Q: What does r2SCAN50 give for GaSe (gallium monoselenide) [Pnnm, orthorhombic]?
A: The theoretical smallest valence-to-conduction band gap at the same k-point is 4.522 eV.
Experimentally, GaSe (hexagonal layered) has a smallest direct gap of 2.2 eV.